Calculated properties

* Al(CH3)2Br* → Al(CH3)2* + Br* on the Al-terminated Al3Ti(110) surface: r2SCAN+rVV10//rev-vdW-DF2 (remark: the same calculation in rev-vdW-DF2 missed its lab check; only an estimate, as no saddle converged; the top lies below the separated reactants or products) ETS relative to the gas-phase reactant -1.36 eV
* reaction AlH3(N(CH3)3)* → AlH3* + N(CH3)3* on Ir(111) precovered with 11.6 Al per nm², lateral cell area: 1.03 nm²: optB88-vdW//rev-vdW-DF2 (remark: the same calculation in rev-vdW-DF2 missed its lab check on clean surfaces' barriers; the barrier may be too high, as the path starts above the reactants' lowest state; the saddle has no imaginary mode on a rigid slab; the search may have missed a lower arrangement of the layer) ETS relative to the gas-phase reactant -0.96 eV
* the reaction MoF6* → MoF5* + F* on Si-terminated tetragonal MoSi2(112) precovered with 9.7 F per nm², 1.24 nm² cell: optB88-vdW//rev-vdW-DF2 (remark: the same calculation in rev-vdW-DF2 missed its lab check on clean surfaces' barriers; the barrier may be too high, as the path starts above the reactants' lowest state; the surface itself rearranges; the layer rearranges into a higher form than its reference, and a lower one may exist; may include a further rebuilding of the surface; any barrier to entering the layer is left out) ETS relative to the gas-phase reactant -0.81 eV
* reaction cyclo[C(CCH)CHCHCHCHCH]* → cyclo[C(CCH)CCHCHCHCH]* + H* on Mo(110) precovered with 10.7 O per nm², lateral cell area: 1.12 nm²: optB88-vdW//rev-vdW-DF2 (remark: the same calculation in rev-vdW-DF2 missed its lab check on clean surfaces' barriers; the layer has a lower arrangement that the search missed; the layer rearranges into a higher form than its reference, and a lower one may exist; any barrier to entering the layer is left out) ETS relative to the gas-phase reactant -2.06 eV
* the reaction SiI3OC(CH3)(CHC(CH3)(O))* → acac* + SiI3* on Si-terminated CoSi2(111), acac: acetylacetonate: r2SCAN+rVV10//rev-vdW-DF2 (remark: the same calculation in rev-vdW-DF2 missed its lab check; only an estimate, as no saddle converged) ETS relative to the gas-phase reactant -0.99 eV
* reaction AlH2(Cp)* → AlH(Cp)* + H* on Al/Ir-terminated IrAl(110): rev-vdW-DF2 (remark: this method missed its lab check; the saddle has no imaginary mode on a rigid slab) ETS relative to the gas-phase reactant -3.81 eV
* chlorine transfer from adsorbed SiBr3Cl to the Si-terminated TiSi(210) surface (b < c < a setting) to form adsorbed SiBr3: RPBE//rev-vdW-DF2 (remark: the path may rise further; only an estimate, as no saddle converged) ETS relative to the gas-phase reactant 0.51 eV
* reaction Cu(dmap)2* → Cu(CH3N(CH3)CH2C(CH3)O)(dmap)* + H* on Al-terminated θ-CuAl2(001) precovered with 3.8 CH3 per nm², 1.83 nm² cell, dmap: 1-dimethylamino-2-propoxide: r2SCAN+rVV10//rev-vdW-DF2 (remark: the same calculation in rev-vdW-DF2 missed its lab check on clean surfaces' barriers; the barrier may be too high, as the path starts above the reactants' lowest state; the surface itself rearranges; the layer rearranges into a higher form than its reference, and a lower one may exist; the search may have missed a lower arrangement of the layer) ETS relative to the gas-phase reactant -3.01 eV
* PF3* → PF2* + F* on the Si-terminated NiSi2(111) surface: RPBE//rev-vdW-DF2 ETS relative to the gas-phase reactant 1.00 eV
* O–O bond cleavage (O2* → 2 O*) on Rh(111) at a Cp precoverage of 1.9 per nm², lateral cell area: 1.57 nm²: RPBE//rev-vdW-DF2 (remark: any barrier to entering the layer is left out) ETS relative to the gas-phase reactant -0.93 eV
* splitting of an adsorbed C2H2 molecule into 2 CH adspecies on Si/Ti-terminated Ti5Si3(0001): rev-vdW-DF2 (remark: this method missed its lab check; the saddle has no imaginary mode on a rigid slab; the program warned about an electronic state; the barrier may be too low, as DFT didn't follow the whole path) ETS relative to the gas-phase reactant -2.52 eV
* reaction Ru(cymene)(chd)* → Ru(cyclo[C(C(CH3)2)CHCHC(CH3)CHCH])(chd)* + H* on Ru(0001) precovered with 5.0 H per nm², 1.59 nm² cell, chd: 1,3-cyclohexadiene, cymene: p-cymene: rev-vdW-DF2 (remark: this method missed its lab check on clean surfaces' barriers; the search may have missed a lower arrangement of the layer; any barrier to entering the layer is left out) ETS relative to the gas-phase reactant -1.43 eV
* CO2* → CO* + O* on Al/Ni-terminated NiAl(110): RPBE//rev-vdW-DF2 ETS relative to the gas-phase reactant 0.78 eV
* *SiH3OCH(CH3)2 → *SiH2OCH(CH3)2 + *H on C54-TiSi2(111) (Si-terminated): RPBE//rev-vdW-DF2 ETS relative to the gas-phase reactant 0.35 eV
* reaction Ta(N(CH3)2)5* → Ta(CH3NCH2)(N(CH3)2)4* + H* on N-terminated ε-TaN(10-11): RPBE//rev-vdW-DF2 ETS relative to the gas-phase reactant 1.14 eV
* PtCl2(CO)2(ads) → PtCl2(CO)(ads) + CO(ads) on PtSi(011) with Si termination, axes b < a < c: optB88-vdW//rev-vdW-DF2 (remark: the same calculation in rev-vdW-DF2 missed its lab check; it probably has a faster way to split; only an estimate, as no saddle converged) ETS relative to the gas-phase reactant -1.72 eV
* reaction cyclo[CH(SiH3)CHCHCHCH]* → (Cp)* + SiH3* on Sc/Si-terminated ScSi(010) (axes c < a < b): rev-vdW-DF2 (remark: this method missed its lab check) ETS relative to the gas-phase reactant -1.78 eV
* SiHBr3_ads → SiHBr2_ads + Br_ads on silicon-terminated tetragonal WSi2(112): RPBE//rev-vdW-DF2 ETS relative to the gas-phase reactant 0.77 eV
* elementary step Al(CH3CH(CH2)CH3)2(Me-amd)* → Al(CH3CH(CH2)CH3)(Me-amd)* + CH3CH(CH2)CH3* over CoAl(110) with mixed Al/Co termination, Me-amd: N,N'-dimethylacetamidinate: RPBE//rev-vdW-DF2 (remark: the saddle has no imaginary mode on a rigid slab) ETS relative to the gas-phase reactant 1.18 eV
* elementary step SiH2I2* → SiHI2* + H* on the Ni-terminated (100) surface of δ-Ni2Si (axes b < a < c): rev-vdW-DF2 (remark: this method missed its lab check; it probably has a faster way to split) ETS relative to the gas-phase reactant -2.46 eV
* the reaction SiCl3CH2CHCH2* → SiCl2CH2CHCH2* + Cl* on Co/Si-terminated CoSi(100): RPBE//rev-vdW-DF2 (remark: DFT didn't follow the whole path) ETS relative to the gas-phase reactant 0.34 eV
* reaction Al(hfac)(CH3)2* → Al(hfac)(CH3)* + CH3* on Cu(111), hfac: hexafluoroacetylacetonate: RPBE//rev-vdW-DF2 ETS relative to the gas-phase reactant 2.27 eV
* reaction iPr-dad* → CH3CH(CH3)NCHCHNC(CH3)CH3* + H* on Ni/Si-terminated NiSi(111), iPr-dad: 1,4-diisopropyl-1,4-diazabutadiene: rev-vdW-DF2 (remark: this method missed its lab check) ETS relative to the gas-phase reactant -2.14 eV